Simulation summary

compound; space group; system; method; remark; result
pristine iridium (111) substrate; -; intact adsorbed BuSH, adsorbate coverage of 0.98 per nm²; r2SCAN on r2SCAN+rVV10 geometries; -; Φ (with adsorbate) 4.32 eV
Si2ON2; Cmc21; molybdenum substitutional on silicon (Mo_Si); DD-RSH-CAM; "less sure for a partly filled d or f shell; the carriers may be the host's own; a charge may not be stable; the host's gap may be too wide"; "(3-/4-) thermodynamic transition level above the valence band edge 7.62 eV; (3-/4-) thermodynamic transition level below the conduction band edge 0.49 eV"
gaseous HfMeCl3; -; name: trichloro(methyl)hafnium; r2SCAN-D4//ωB97X-D3(BJ); not checked against measurements; "vertical ionization energy 10.44 eV; IE_ad 9.60 eV; vertical electron affinity 0.21 eV; EA_adiab 0.76 eV; vertical detachment energy of the anion 1.92 eV"
AlN(0001) with NH2 on three of every four top Al atoms and NH3 on the fourth, with adsorbed SiHCl3; -; molecularly adsorbed at 1.00 per nm²; r2SCAN+rVV10; the slab has an unscreened polarization field; "E_def,surf 0.00 eV; energy cost of distorting the adsorbate from its free geometry to its adsorbed geometry 0.00 eV; interaction energy of the strained adsorbate and surface in the distortion/interaction analysis -0.39 eV; dispersion component of the adsorption energy from the nonlocal correlation functional -0.27 eV; ΔZPVE upon adsorption 0.01 eV; largest harmonic wavenumber of the adsorbed species 2300 cm^-1"
a Ga dangling bond (backed by three N) with added Cl near the interface of Al2O3 on Al0.25Ga0.75N(0001); -; 0.8 Å into the Al0.25Ga0.75N from interface 1, the Ga face, (0001), of Al0.25Ga0.75N against Al2O3; DFT-HSE06; "one site in one model; the site was built around H, so may be tight; a lower structure may be missing; the passivant also bonds to other atoms; not checked against measurements"; binding energy with respect to free atomic chlorine (positive if favorable) for a Fermi level at the Al0.25Ga0.75N valence band edge 0.22 eV
amorphous multicomponent oxide with In, Ga and Zn cations in a mole ratio of 5:1:3; -; "O atom (bonded to 3 In and 1 Zn; to 2 In and 1 Zn without the defect; 3.39 Å from the defect) at interstitial H (charge -1; as a hydroxyl; nearest metals Ga at 2.4 Å, Ga at 2.6 Å, Zn at 2.6 Å, In at 2.7 Å and In at 2.8 Å)"; DFT-r2SCAN; "not checked against measurements; a learned potential made the glass; it may ionize in a larger cell; metals trap two of the electrons, and in HSE06 such forms are almost never as stable as charge +1; includes a lasting rearrangement of the glass; without the cell's charged background, about 0.2 eV higher per unit of positive charge; with the core hole its sign may differ"; "O 1s XPS binding energy shift (initial-state approximation) referenced to the mean of all O sites in the defect-free film 0.03 eV; change in the atom's initial-state O 1s binding energy on introducing the defect 0.80 eV"
gas-phase reaction HCOOH → COOH + H; -; -; a collision-limit estimate on PBE0-D3(BJ) with Lindemann falloff; not checked against measurements; log10(k_max / s⁻¹) at 300 °C in 100 Pa N2, with k_max an upper bound on the rate constant -22.5
2D SnS (monolayer, SnS prototype); -; at +4% strain along the zigzag axis with the other axis held, in a form with no polar shift, on the polar form's lattice; DFT-PBEsol; "not checked against measurements; the polar form is unstable"; E − E_polar 5.71 meV per 4-atom cell